Calculated properties

CuNi5Ag6Al4 (Fmm2) was studied in EAM (force field), where its volume equals 15 Å³/atom.
Within optB88-vdW, BaZnSeS (P2/m) is found to have a volume of 33 Å³/atom.
Within DFT (r2SCAN), MgLaZnIn (F-43m) is found to have a volume of 25 Å³/atom.
Within DFT (PBEsol), Ba4MgAgSn4 (Cm) is found to have a volume of 33 Å³/atom.